DFT results

r2SCAN's harmonic phonons gives cubic ZnSe a zero-point renormalization of the band gap at fixed lattice parameters (r2SCAN phonons) of -60 meV and a phonon-induced bandgap shift ΔEg at room temperature (r2SCAN phonons, no thermal expansion) of -140 meV.
r2SCAN's harmonic phonons gives ZnAlAsSe (space group No. 160) a zero-point renormalization of the band gap at fixed lattice parameters (r2SCAN phonons) of -77 meV and a phonon-induced bandgap shift ΔEg at room temperature (r2SCAN phonons, no thermal expansion) of -169 meV.